formula, symmetry, functional, result, expt.
NbNiRuZn, "I-4m2, no. 119", r2SCAN meta-GGA, interband contribution to ε2 at 3 eV 20; interband contribution to ε2 at 5 eV 9.4, -
MgRu2Al10, Cmcm, r2SCAN meta-GGA, volume-specific absorption cross-section σ_abs/V of a small sphere in H₂O (400–700 nm) 8.9 μm²/μm³; volume-specific absorption cross-section σ_abs/V of a small sphere in H₂O (700–1350 nm) 3.9 μm²/μm³, -
LuPt2Si2, "P4/nmm, no. 129", r2SCAN meta-GGA, E_f -1.1 eV/atom, -
Rh6Si4Zr, "P-6m2, no. 187", r2SCAN meta-GGA, free-carrier plasma frequency 3.35 eV; Fermi velocity vF (rms) 4.34 ×10⁵ m/s; ρ0 × λ 19.9 ×10⁻¹⁶ Ω m²; smallest intraband plasma frequency 3.09 eV; Drude plasma energy (maximum over directions) 3.83 eV; ρλ along the most favorable axis 16.7 ×10⁻¹⁶ Ω m², -
AuPd2Se3, "P-3m1, no. 164", HSE06 hybrid DFT, computed band gap 0.0 eV, -
spinel calcium chromite, -, HSE06 hybrid DFT, computed band gap 4.3 eV, -
Co2Pd3Pt, C2/m, r2SCAN meta-GGA, Co spin moment magnitude (with SOC) 2.24 μB; Pt spin moment magnitude (with SOC) 0.41 μB; total spin mag. moment incl. SO coupling 5.46 μB per formula unit, -
Sr2AlGeAs, P21/m, r2SCAN+rVV10, ratio of bulk to shear moduli (K/G) 1.75; longitudinal sound velocity 4.05 km s⁻¹; transverse sound velocity 2.31 km s⁻¹; mean sound speed 2.56 km s⁻¹; Debye temperature 248 K; minimum lattice thermal conductivity κ_min 0.51 W/mK, -
FLa2NTe, "I-4m2, no. 119", HSE06 hybrid DFT, computed band gap 2.6 eV, -
TbSb, Fm-3m, r2SCAN+rVV10, real dielectric function ε1(633 nm) 7.9; imaginary relative permittivity (2nk) at 633 nm 12, -
Ca3LaPt4, "P4/mmm, no. 123", r2SCAN meta-GGA, Bader partial charge averaged over Ca sites 1.38 e; Bader partial charge averaged over La sites 1.53 e; Bader partial charge averaged over Pt sites -1.41 e, -
CrGeSe3, P21/m, r2SCAN + spin-orbit coupling, magnetocrystalline anisotropy K 0.41 MJ/m³; magnetocrystalline anisotropy energy 0.28 meV per magnetic atom, -
NbRh, Pmma, r2SCAN meta-GGA, average Bader volume of Nb 13.6 Å3; average Bader volume of Rh 17.7 Å3, -
O6RhSnSr2, "P2_1/c, no. 14", r2SCAN meta-GGA, conduction-band effective mass at 4° from the c axis 3.1 m_0; CB effective mass me* at 4° from the a* direction 6.8 m_0; conduction-band effective mass along b 8.2 m_0, -
magnesium metagermanate, "P2_1/m, no. 11", r2SCAN+rVV10, hull distance 68 meV atom⁻¹; E_coh 5.23 eV/atom; ρ_calc 4.06 g/cm^3, "MgGeO3 (ilmenite, R-3): density 4.97 g/cm³"
AuBa2P2Pd, "P-6m2, no. 187", r2SCAN+rVV10, atomic volume 25 Å3/atom, -